Calculated properties

Compound, Space group, Functional, Remark, Magnetic moment per atom [μB/atom], experiment
chalcopyrite CdSiAs2, #122, r²SCAN+rVV10, -, 0.0, -
tetragonal ScMgPdCu, #129, DFT (PBEsol), -, 0.0, -
Cs3InCl6, F-43m, DFT (r2SCAN), -, 0.0, -
orthorhombic CaAc2S4, #55, DFT (r2SCAN), -, 0.0, -
triclinic TaI3Cl2, #2, r²SCAN+rVV10, -, 0.0, -
NaLi3SiS4, Aea2, r²SCANh, -, 0.0, -
orthorhombic TlPb4SbO6, #35, r²SCAN+rVV10, -, 0.0, -
orthorhombic NiBO3, #51, r²SCAN+rVV10, -, 0.0, -
tetragonal CaSO4, #121, DFT (r2SCAN), -, 0.0, -
RbCo2O4, P21/m, DFT (r2SCAN), the magnetic order is undecided, 0.1, -
orthorhombic Zr7Ni2Te2, #44, DFT (r2SCAN), -, 0.0, -
Fe3O4, C2/c, r²SCAN+U, -, 0.9, "Fe3O4 (inverse spinel, Fd-3m): saturation moment per atom 0.57 μB (0 K, rounded value)"
tetragonal KNa2BN2, #139, DFT (r2SCAN), -, 0.0, -
Li2HfF6, P-31m, r²SCAN+rVV10, -, 0.0, -
monoclinic Sr3Ga2As4, #15, HSEsol, -, 0.0, -
Mn2Ni3As3, P63/mcm, DFT (r2SCAN), -, 1.0, -
rhombohedral EuCd(CO3)2, #148, DFT (r2SCAN), the magnetic order is undecided, 0.7, -
hexagonal WB4, #194, DFT (r2SCAN), -, 0.0, -
tetragonal CsICl, #139, r²SCAN+rVV10, -, 0.0, -
monoclinic CaIrNbO6, #4, r²SCAN+rVV10, -, 0.2, -
YFe2O4, P21/m, r²SCAN+U, -, 0.0, -
triclinic Be2As2O7, #1, r²SCAN+rVV10, -, 0.0, -
Ca2WPN5, Pmc21, DFT (r2SCAN), -, 0.0, -
trigonal RbBiCd2Se4, #164, DFT (r2SCAN), -, 0.0, -